Within binary-encounter-Bethe (BEB) theory on Hartree-Fock orbitals with an ωB97M-V threshold, gaseous VO(NH2)3 (name: triamidooxovanadium) (remark: not checked against measurements; Hartree-Fock's electronic state may differ from DFT's) is found to have an electron-impact TICS at 10 eV of 0.152 Å², an electron-impact TICS at 12 eV of 0.493 Å², an electron-impact TICS at 15 eV of 1.47 Å², an electron-impact TICS at 20 eV of 3.83 Å², an electron-impact TICS at 30 eV of 7.52 Å² and an electron-impact TICS at 50 eV of 10.9 Å².
Within binary-encounter-Bethe (BEB) theory on Hartree-Fock orbitals with an ωB97M-V threshold, gaseous GaCl(NMe3) (name: chloro(trimethylamine)gallium) (remark: not checked against measurements) is found to have an electron-impact TICS at 10 eV of 0.405 Å², an electron-impact TICS at 12 eV of 1.11 Å², an electron-impact TICS at 15 eV of 2.78 Å², an electron-impact TICS at 20 eV of 6.40 Å², an electron-impact TICS at 30 eV of 11.6 Å² and an electron-impact TICS at 50 eV of 15.9 Å².
Within binary-encounter-Bethe (BEB) theory on Hartree-Fock orbitals with an ωB97M-V threshold, gaseous NiBr (name: nickel monobromide) (remark: not checked against measurements; Hartree-Fock's electronic state may differ from DFT's) is found to have an electron-impact TICS at 10 eV of 0.333 Å², an electron-impact TICS at 12 eV of 1.17 Å², an electron-impact TICS at 15 eV of 2.39 Å², an electron-impact TICS at 20 eV of 4.07 Å², an electron-impact TICS at 30 eV of 6.07 Å² and an electron-impact TICS at 50 eV of 7.61 Å².
gaseous RhMe(CO)3 (name: tricarbonyl(methyl)rhodium) was studied in binary-encounter-Bethe (BEB) theory on Hartree-Fock orbitals with an ωB97M-V threshold (remark: not checked against measurements; Hartree-Fock's electronic state may differ from DFT's), where its electron-impact TICS at 10 eV equals 0.259 Å², its electron-impact TICS at 12 eV equals 0.791 Å², its electron-impact TICS at 15 eV equals 2.07 Å², its electron-impact TICS at 20 eV equals 4.63 Å², its electron-impact TICS at 30 eV equals 9.53 Å² and its electron-impact TICS at 50 eV equals 14.1 Å².
gaseous Sb(CF3)2 (name: bis(trifluoromethyl)antimony) was studied in binary-encounter-Bethe (BEB) theory on Hartree-Fock orbitals with an ωB97M-V threshold (remark: not checked against measurements), where its electron-impact TICS at 10 eV equals 0.0714 Å², its electron-impact TICS at 12 eV equals 0.346 Å², its electron-impact TICS at 15 eV equals 1.02 Å², its electron-impact TICS at 20 eV equals 2.22 Å², its electron-impact TICS at 30 eV equals 5.58 Å² and its electron-impact TICS at 50 eV equals 9.41 Å².
gaseous Zn(OSiMe3) (name: (trimethylsiloxo)zinc) was studied in binary-encounter-Bethe (BEB) theory on Hartree-Fock orbitals with an ωB97M-V threshold (remark: not checked against measurements), where its electron-impact TICS at 10 eV equals 0.184 Å², its electron-impact TICS at 12 eV equals 0.660 Å², its electron-impact TICS at 15 eV equals 2.00 Å², its electron-impact TICS at 20 eV equals 5.65 Å², its electron-impact TICS at 30 eV equals 10.8 Å² and its electron-impact TICS at 50 eV equals 15.0 Å².
Within binary-encounter-Bethe (BEB) theory on Hartree-Fock orbitals with an ωB97M-V threshold, gaseous ZnCl(OEt) (name: chloro(ethoxo)zinc) (remark: not checked against measurements) is found to have an electron-impact TICS at 10 eV of 0.0114 Å², an electron-impact TICS at 12 eV of 0.218 Å², an electron-impact TICS at 15 eV of 1.30 Å², an electron-impact TICS at 20 eV of 3.85 Å², an electron-impact TICS at 30 eV of 7.67 Å² and an electron-impact TICS at 50 eV of 11.2 Å².
gaseous WFCl (name: chlorofluorotungsten) was studied in binary-encounter-Bethe (BEB) theory on Hartree-Fock orbitals with an ωB97M-V threshold (remark: not checked against measurements; its ionization threshold is unsure; Hartree-Fock's electronic state may differ from DFT's; a ground state's spin is unsure), where its electron-impact TICS at 10 eV equals 0.167 Å², its electron-impact TICS at 12 eV equals 0.551 Å², its electron-impact TICS at 15 eV equals 1.45 Å², its electron-impact TICS at 20 eV equals 3.33 Å², its electron-impact TICS at 30 eV equals 5.93 Å² and its electron-impact TICS at 50 eV equals 7.97 Å².